polar orthorhombic Hf<sub>0.5</sub>Zr<sub>0.5</sub>O<sub>2</sub> (space group Pca2₁), (011) film, -2% biaxial strain, Hf<sub>16</sub>Zr<sub>16</sub>O<sub>64</sub> SQS cell, homogeneous polarization switching via Pbcm with O crossing the cation planes / LDA (remark: the same calculation in r2SCAN+rVV10 missed its lab check; real films switch at far lower fields) / intrinsic coercive field from the path's steepest slope (forward) 19.5 MV/cm / intrinsic coercive field from the path's steepest slope (backward) 19.6 MV/cm